Computed values

## Cu$_5$Ga$_2$Mg (P4/mmm), neutral oxygen interstitial defect (O$_\text{i}$), simulation box of 32 atoms
r2SCAN+D3(BJ) results
density of states within about 0.4 eV of the Fermi level: 0.249 states/eV per atom

## A15 AuNb$_3$, lanthanum substitutional on niobium (LaNb), doped with 8.33% lanthanum
MGGAC results
density of states within about 0.4 eV of the Fermi level: 0.978 states/eV per atom